Task: estimate the DFT-r2SCAN result for hexagonal Zr3Ti3Sn2Si (P-62m, #189).
Answer: near-Fermi-level density of states (DOS, window half-width ≈ 0.4 eV) 0.570 states/eV per atom

Task: estimate the OFR2 result for N at the C position (site 1 of 2) in hexagonal Ti4C3Bi (P6_3/mmc, #194) (4.17% N-doped).
Answer: near-Fermi-level density of states (DOS, window half-width ≈ 0.4 eV) 0.506 states/eV per atom